DFT results

| Crystal | Space group | Case | Theory | Distance from the Er atom to its nearest neighbour, P (charge 0) [Å] | Displacement of the Er atom from the lattice site (charge 0) [Å] |
|---|---|---|---|---|---|
| ordered Ga0.75Al0.25P | P-43m | point defect Er_Al, an ordered alloy | HSE06 | 2.63 | 0.03 |